formula, space group, case, method, result
HfNi6Al, "P4/mmm, No. 123", -, PET-OMat-S (machine-learned potential), lowest optical phonon at the zone centre (negative if imaginary) 126.0 cm⁻¹
L10 VPt, -, (001) in-plane biaxial strain of +1%, MEAM (force field), lowest optical phonon at the zone centre (negative if imaginary) 285.3 cm⁻¹
CuSn, "P21/m, No. 11", -, SevenNet-l3i5 (machine-learned potential), lowest optical phonon at the zone centre (negative if imaginary) 57.83 cm⁻¹
Pb3CdSnS5, "R3m, No. 160", uniaxial strain ∥ [0001]: +0.5%, HSE06, lowest optical phonon at the zone centre (negative if imaginary) 23.56 cm⁻¹
SrSnSeTe, "Pmm2, No. 25", -, SevenNet-0 (machine-learned potential), lowest optical phonon at the zone centre (negative if imaginary) 35.30 cm⁻¹
Pt4NbV3, I4/mmm, on the lattice of Co4NbV3, SevenNet-0 (machine-learned potential), lowest optical phonon at the zone centre (negative if imaginary) -99.23 cm⁻¹
YGaAl2N4, "Pmm2, No. 25", uniaxial strain ∥ [010]: +1.2%, r2SCAN+D3(BJ)-ATM, lowest optical phonon at the zone centre (negative if imaginary) 134.3 cm⁻¹; mean electronic relative permittivity 5.407; long-wavelength refractive index (mean over directions) 2.325
GaAlO3, "P21/m, No. 11", lattice fixed to that of ScAlO3, MACE-MPA-0 (machine-learned potential), lowest optical phonon at the zone centre (negative if imaginary) 98.41 cm⁻¹
KAsF6 (potassium hexafluoroarsenate), "R-3, No. 148", uniaxial strain ∥ [0001]: -3%, PBEsol, lowest optical phonon at the zone centre (negative if imaginary) 21.66 cm⁻¹; mean electronic relative permittivity 2.009; long-wavelength refractive index (mean over directions) 1.417; birefringence (extraordinary less ordinary index) 0.020
Ca2Rh3Pd, "R-3m, No. 166", lattice fixed to that of Ca2Rh3Ni, PET-OMat-S (machine-learned potential), lowest optical phonon at the zone centre (negative if imaginary) 92.91 cm⁻¹
La2ScInO6, R-3, -, r²SCAN, lowest optical phonon at the zone centre (negative if imaginary) -58.80 cm⁻¹
ordered HfIn0.5Ga0.5, "Amm2, No. 38", -, PBEsol, lowest optical phonon at the zone centre (negative if imaginary) 69.91 cm⁻¹; electron-phonon coupling constant λ 0.546; electrons' mean free path at 300 K 3.988 nm
HRhO2, Pmn21, -, rVV10, lowest optical phonon at the zone centre (negative if imaginary) 152.6 cm⁻¹
Y3Sc3RhSi2, "P-62m, No. 189", -, PET-MAD-S 1.6 (machine-learned potential), lowest optical phonon at the zone centre (negative if imaginary) 80.89 cm⁻¹
K2CuF2Br2, "C2/m, No. 12", -, r²SCAN, lowest optical phonon at the zone centre (negative if imaginary) -51.53 cm⁻¹
LiMgP, "R-3m, No. 166", -, PBEsol, lowest optical phonon at the zone centre (negative if imaginary) 140.9 cm⁻¹; mean electronic relative permittivity 6.887; long-wavelength refractive index (mean over directions) 2.624